Simulation summary

SrTi2O5 (space group Cmcm), (001) surface, ending in half a plane of SrO over O; DFT (r2SCAN); tensile surface stress averaged over directions: -0.4 N/m